| Compound | Symmetry | System | Functional | Remark | Result |
|---|---|---|---|---|---|
| the gas-phase reaction WCl5 + Si(NH2)4 → W(NH2)Cl4 + SiCl(NH2)3 | - | second reactant: a molecular model of an amino group; surface modeled: silicon nitride | ωB97M-V//ωB97X-D3(BJ) | another of the model's groups binds in the highest saddle, which may lie too low | transmission coefficient κ (Eckart tunneling, highest TS, 100 °C) 1; transmission coefficient κ (Eckart tunneling, highest TS, 200 °C) 1; transmission coefficient κ (Eckart tunneling, highest TS, 300 °C) 1; transmission coefficient κ (Eckart tunneling, highest TS, 400 °C) 1 |
| Sc:HfO2 in the antipolar Pbca phase, 6.25 cation% Sc, with compensating V_O on 1.56% of O sites | - | zero pressure, one Hf30Sc2O63 SQS | HSE06 on r²SCAN+rVV10 geometries | not checked against measurements | total energy difference with respect to the polar Pca2_1 polymorph -9.8 meV per formula unit |
| Mo((CH3)3CN)2(N(CH3)2)2 adsorbed on Mo(321) | - | - | r²SCAN+rVV10//rev-vdW-DF2 | the same calculation in rev-vdW-DF2 missed its lab check; some starts fell apart, so it may be short-lived | Ead (negative = bound) -5.31 eV; E_form using solid Mo and CH4, NH3 and H2 gases as references 6.69 eV |
| Al atom adsorbed on Al/Cu-terminated CuAl(100) (C2/m phase) | - | most stable ideal bulk termination, β = 125° cell setting | PBEsol + transition-state theory with r²SCAN vibrations | the same calculation in r2SCAN missed its lab check on pure metals' adatoms; this ideal face wouldn't be stable in equilibrium | log10 of the defect diffusivity along [0-10] in cm²/s at 300 °C -5.2; common logarithm of the surface mass-transport product δD (cm³/s) for diffusion along [0-10] in stoichiometric material at 100 °C -18.6; common logarithm of the surface mass-transport product δD (cm³/s) for diffusion along [0-10] in stoichiometric material at 300 °C -15.4; common logarithm of the surface mass-transport product δD (cm³/s) for diffusion along [0-10] in stoichiometric material at 400 °C -14.6 |
| hexagonal CSi | P63mc | double-layer Shockley stacking fault (6,2) on the (0001) basal plane, 4H, Zhdanov sequence towards the Si face, in-plane biaxial compression of 2% | LDA on r²SCAN geometries | - | −eΔφ across the fault, going toward the cation face (φ = electrostatic potential) -0.208 eV |
| second intermediate in the aqueous cleavage of the Si-O bond of Si(NH2)2(OH)-OSiH3 (a cluster model of silicon oxynitride) by water | - | 3 further explicit waters, in pure water, associative path; at this point: adduct | B3LYP-D4/C-PCM | - | Si–O distance to the leaving group 1.658 Å |
| tetragonal Hf0.5Zr0.5O2 in P42/nmc with La at 12.5% and Ge at 6.25% of the cation sites and O vacancies at 3.12% of the O sites for charge neutrality | - | zero pressure, one Hf13Zr13La4Ge2O62 SQS | HSE06 on r²SCAN+rVV10 geometries | the same calculation in r2SCAN+rVV10 missed its lab check; the tetragonal cell is distorted, and is tetragonal only on average | total energy difference with respect to the polar Pca2_1 polymorph -24.7 meV per formula unit |
| BN | F-43m | vacancy of B, charge -1, spin 1, about Cs symmetry, nucleus: B with 4 N at 1.52 to 1.59 Å, 1.52 Å from the atom with the most spin, mean of 4 alike | HSE06 hybrid DFT | in a test radical the isotropic part was over 25% off the all-electron value | isotropic component of the boron-11 hyperfine interaction -8.56 MHz; dipolar hyperfine coupling T of ¹¹B (A∥ = a_iso + 2T) 1.48 MHz |